DFT results

formula  symmetry  case  theory  result
monoclinic ZrO2  P21/c, #14  pair made of a N substitutional on O and a N substitutional on O, q = +3, S = 1/2, 3-fold and 3-fold coordinated O sites with mean Zr–O distances of 2.09 and 2.09 Å, approximate C1 symmetry  DD-PBE0 on HSE06 geometries  combined contribution of all nitrogen atoms to the net spin magnetisation 0.77 electrons; combined contribution of all oxygen atoms to the net spin magnetisation 0.11 electrons; combined contribution of all zirconium atoms to the net spin magnetisation 0.12 electrons
sinoite (Si2N2O)  -  pair made of a N-on-O antisite defect and a N-on-O antisite defect, +1 charge state, S = 1/2, symmetry close to Cs  DD-PBE0 on HSE06 geometries  combined contribution of all nitrogen atoms to the net spin magnetisation 0.97 electrons; combined contribution of all oxygen atoms to the net spin magnetisation 0.01 electrons; combined contribution of all silicon atoms to the net spin magnetisation 0.03 electrons